{"formula": "orthorhombic ScPtZn4 intermetallic", "sg": "#51", "xc": "r2SCAN meta-GGA", "imaginary dielectric function ε2 (interband only) at 3 eV": 12, "imaginary dielectric function ε2 (interband only) at 5 eV": 7.4}
{"formula": "monoclinic PdPt2Te4 (palladium platinum telluride)", "sg": "#12", "xc": "r2SCAN meta-GGA", "imaginary dielectric function ε2 (interband only) at 3 eV": 7.8, "imaginary dielectric function ε2 (interband only) at 5 eV": 8.3}
{"formula": "tetragonal Ba2HfVO6 (barium hafnium vanadium oxide)", "sg": "#139", "xc": "r²SCAN+U", "ab-plane effective electron mass [m0]": 1.4, "me* along c [m0]": 0.65}
{"formula": "rhombohedral Sr3PdPt6B2 (strontium palladium platinum boride)", "sg": "#166", "xc": "r2SCAN meta-GGA", "elastic stiffness C11 [GPa]": 238, "elastic stiffness C12 [GPa]": 91.6, "elastic stiffness C13 [GPa]": 76.1, "elastic stiffness C33 [GPa]": 222, "elastic stiffness C44 [GPa]": 44.2, "elastic stiffness C14 [GPa]": 6.6}
{"formula": "tetragonal La2Ni4Si3P", "sg": "#99", "xc": "r2SCAN meta-GGA", "modulus of rigidity [GPa]": 70.8, "E [GPa]": 179, "ν": 0.26, "mass density [g/cc]": 6.51, "B [GPa]": 123, "universal anisotropy factor AU": 0.36}
{"formula": "monoclinic Fe3RhAs4 (iron rhodium arsenide)", "sg": "#6", "xc": "r2SCAN meta-GGA", "elastic stiffness C46 [GPa]": -5.5}
{"formula": "rhombohedral CdCl2 (cadmium dichloride)", "sg": "#166", "xc": "r²SCAN+rVV10", "effective mass of holes in the a–b plane [m0]": 2.5, "mh* along c [m0]": 1.1}
{"formula": "orthorhombic Mg(XeF2)2(AsF6)2", "sg": "#55", "xc": "r²SCAN+rVV10", "average electron effective mass [m0]": 5.00}
{"formula": "tetragonal ScRu2Ga2 intermetallic", "sg": "#127", "xc": "r2SCAN meta-GGA", "unscreened Drude plasma frequency ħω_p [eV]": 3.36, "energy of the lowest plasmon mode [eV]": 19.16, "quasi-static Q_LSPR (−ε1/ε2) at 633 nm": 0.05, "solar absorptance at zero transmittance [%]": 44, "luminous transmittance T_lum for a 10 nm thin film [%]": 24, "width of the photon-energy range with hyperbolic dispersion [eV]": 0.00}
{"formula": "tetragonal La2Zn4Ga3Sn intermetallic", "sg": "#115", "xc": "r2SCAN meta-GGA", "Vzz(La) [×10²¹ V/m²]": 5.75, "quadrupole asymmetry parameter for lanthanum": 0.25, "abs(CQ) for La [MHz]": 28.7, "highest La NQR frequency [MHz]": 6.10, "Vzz(Sn) [×10²¹ V/m²]": -14.2, "quadrupole asymmetry parameter for tin": 0.00}
{"formula": "triclinic C16H14N2O4Zn", "sg": "#2", "xc": "r²SCAN+rVV10", "DOS effective mass md* of the conduction band [m0]": 12, "conduction-band effective DOS at 300 K [cm^-3]": 9.9e+20, "energy of the next conduction band above the lowest one [eV]": 0.02, "hole effective mass [m0]": 8.7, "density-of-states mass md* for holes [m0]": 8.1, "Nv at 300 K [cm^-3]": 5.8e+20}
{"formula": "tetragonal MgVPd6 intermetallic", "sg": "#123", "xc": "r2SCAN meta-GGA", "⟨μ_spin(V)⟩ including induced moments [Bohr magnetons]": 0.92}
{"formula": "rhombohedral SrPtAuIn intermetallic", "sg": "#160", "xc": "r2SCAN meta-GGA", "In 5p PDOS per atom integrated over occupied states": 2.4, "barycentre of the filled part of the In 5p band referenced to the Fermi energy [eV]": -3.14}
{"formula": "trigonal PdPt2Sn6 intermetallic", "sg": "#164", "xc": "r2SCAN meta-GGA", "density of states at the Fermi level with spin-orbit coupling [per eV per atom]": 0.30}
{"formula": "monoclinic Ba2Ti6O11N2", "sg": "#12", "xc": "r2SCAN meta-GGA", "Ba 5p PDOS per atom integrated over occupied states": 5.9, "occupied Ba 5p band center relative to the valence band maximum [eV]": -11.37, "Ti 3d PDOS per atom integrated over occupied states": 2.0, "occupied Ti 3d band center relative to the valence band maximum [eV]": -3.75, "O 2p PDOS per atom integrated over occupied states": 5.0, "occupied O 2p band center relative to the valence band maximum [eV]": -3.25}
{"formula": "tetragonal RbMgHF2", "sg": "#123", "xc": "r2SCAN meta-GGA", "atomic volume [Å3/atom]": 13.5}